DFT results

compound & symmetry & case & functional & work function [eV] \\
\hline
monoclinic scandium zirconium carbide Sc5ZrC4 & C2/m, no. 12 & (10-1) face & DFT-r2SCAN & 3.4 \\
ZnTi3N2 & P63/mmc & (10-10) surface & DFT-r2SCAN & 3.3 \\